standard-density a-SiO<sub>2</sub> network prepared by the bond-switch technique, reaction Si-O + H2O → Si-OH + H-O of one molecule with one Si-O bond, at one 1.62 Å bond picked for a low transition state, with the attacked Si bonded to 4 O, and the leaving O to 2 Si at an angle of 122° to the bond by r²SCAN on r²SCAN+rVV10 geometries (remark: the same calculation in r2SCAN+rVV10 missed its lab check on reaction energies; the glass is a bond-switching model; the attacked bond doesn't fully break) -> product-state energy with the free molecule plus empty glass as the zero of energy (negative = more stable) 0.14 eV
the aqueous cleavage of the Si-F bond of Si(OSiH3)2(OH)-F (a cluster model of fluorinated SiO2) by water (helped by HF), 3 further explicit waters, etchant at 1 mol/L, associative path by ωB97M-V/C-PCM//B3LYP-D4 (remark: this method missed its lab check; the change with temperature is unreliable) -> decadic logarithm of the Eyring–Polanyi rate per bond in s⁻¹ at 80 °C with etchant at 1 mol dm⁻³ -2.0
bare Ru(0001), ordered monolayer of the thiol C12H10S (R-SH → RS* + ½ H2, R = biphenyl-4-yl), 4.54 molecules per nm², 2 per cell by r²SCAN+rVV10 on rev-vdW-DF2 geometries (remark: not checked against measurements) -> energy change per molecule on reaction of the gas with the uncoated surface (negative if energy is released) -2.95 eV, work function of the surface without the monolayer 5.16 eV
OH-terminated amorphous Al<sub>2</sub>O<sub>3</sub> (7.2 OH nm⁻²), reaction O-[C3H9Si]* + Mo(NtBu)2(NMe2)2 → O-Mo(NtBu)2(NMe2)* + [C3H9Si]NMe2 (Mo(NtBu)2(NMe2)2 = bis(tert-butylimido)bis(dimethylamido)molybdenum) at a full inhibitor layer of (dimethylamino)trimethylsilane (bound by SiMe3(NMe2) + H* → SiC3H9* + C2H7N; 2.7 per nm²), 1.11 nm² cell, gas at 10 Pa by transition-state theory on ωB97M-V//r²SCAN+rVV10 (remark: not checked against measurements; crowded by its periodic images; one patch of a glass that a learned potential made; the slab has a lower form; with estimated vibrations) -> Arrhenius activation energy at 250 °C, relative to the adsorbed state 2.11 eV, log10[k(250 °C)/s⁻¹] for the adsorbed precursor state reacting -10.2
thermal ALD of Al3Ti on Al-terminated Al3Ti(110) from Ti(CH3)2Cp2, then Al(CH3)3, doses: 10 Pa for 2 s then 100 Pa for 10 s, with 5 s purges by a mean-field microkinetic model on r²SCAN+rVV10//rev-vdW-DF2 (worse than guessing on published processes) (remark: this model missed its lab check; the model has no sink for the precursor's carbon, so any that stays limits growth; saturation is unsure, as dense layers rebuild the surface; no growth of Al3Ti, with solid C favoured; that may be false, as this functional puts deposition too far uphill; the co-reactant alone keeps depositing its own metal; not yet steady) -> net Al GPC at 300 °C 0.79 atoms/nm², net Ti GPC at 300 °C 0.00 atoms/nm²
zinc blende AlN with Mg on 25% of the cation sites and Hf on 25% of the cation sites, stress-free, one quasi-random Al24Mg12Hf12N48 cell by DFT-PBEsol (remark: not checked against measurements) -> energy relative to the wurtzite phase 87.6 meV per formula unit
NH<sub>2</sub>NH adsorbed on Mo(110) with an F precoverage of 10.7 nm⁻², 1.12 nm² cell by r²SCAN+rVV10//rev-vdW-DF2 (remark: the same calculation in rev-vdW-DF2 missed its lab check on clean surfaces; the layer has a lower arrangement that the search missed) -> formation energy relative to NH<sub>3</sub>(g) and H<sub>2</sub>(g) -0.33 eV, adsorption energy difference from the bare surface (positive if weaker) 0.02 eV
antipolar orthorhombic (Pbca) HfO2 with La on 12.5% of the cation sites and compensating vacancies on 3.12% of the O sites, stress-free, one quasi-random Hf28La4O62 cell by DFT (LDA) (remark: not checked against measurements) -> energy relative to the polar orthorhombic Pca2_1 phase -3.1 meV per formula unit